Calculated properties

Crystal, Space group, Method, Result
orthorhombic P₂S₃, Pmn2₁, optB88-vdW, lowest optical phonon at the zone centre (negative if imaginary) 58.30 cm⁻¹
tetragonal InO, I4/mmm, DFT-PBEsol, volume 18.2 Å³/atom